Computed values

Task: estimate the rev-vdW-DF2 on r2SCAN+rVV10 geometries result for one NH3 molecule in vitreous SiO2 (at the bottleneck of one simulation cell, within a ring of 10 Si and 10 O, centered 2.48 Å from the nearest atom of the unperturbed glass, shortest contact H···O 2.11 Å) (remark: not checked against measurements; a learned potential made the glass; a lower path may be missing).
Answer: permeation barrier (highest point on the lowest-barrier path through the glass, relative to the free gas) 0.11 eV and diffusion activation energy E_D (maximum along the most favourable pathway through the glass, measured from the most stable site) 0.86 eV

Task: estimate the r²SCAN result for the (H_i + Al_Zr) complex in ordered Hf0.5Zr0.5O2 (Pc, #7) (ferroelectric orthorhombic phase with alternating (001) planes of Hf and Zr, q = 0) (remark: such values missed their lab check).
Answer: O 1s binding energy shift relative to defect-free bulk in the initial-state approximation (single atom 2.9 Å from the defect centre) -0.05 eV, O 1s binding-energy shift from the defect-free crystal in the initial-state approximation (average of 2 atoms 3.0 Å from the defect center) 0.04 eV and O 1s binding energy shift relative to defect-free bulk in the initial-state approximation (single atom 3.6 Å from the defect centre) 0.02 eV